Computed values

GGA-PBE gives Ni2PAsS2 (space group P21) an average volume per atom of 14.9 Å^3/atom.